Li3NbO4(110)/NbRuSb(110) junction / r2SCAN+rVV10 / work of separation per unit area 0.962 J/m2 / shortest film–substrate distance 1.97 Å / dipole-induced potential shift at the interface -0.939 eV